r²SCAN predicts that Pd4RuTi3 (P4/mmm) has a mean atomic volume of 15.0 Å³ per atom. r2SCAN+U+rVV10 gives CrAg2KCl6 (R3) a mean atomic volume of 24.2 Å³ per atom. r2SCAN+rVV10 predicts that ZrGaBa2Te5 (Cmc21) has a mean atomic volume of 34.2 Å³ per atom. r²SCAN gives Zr4CS (C2/m) a mean atomic volume of 18.9 Å³ per atom. r²SCAN gives Al3FeY (Pnma) a mean atomic volume of 17.9 Å³ per atom. r2SCAN+rVV10 gives GaBi (gallium bismide) (P4/nmm) a mean atomic volume of 26.9 Å³ per atom. r²SCAN predicts that Y3Rh2In3 (P-62m) has a mean atomic volume of 22.8 Å³ per atom. r2SCAN+U+rVV10 gives MnAuBr6 (C2/m) a mean atomic volume of 30.0 Å³ per atom.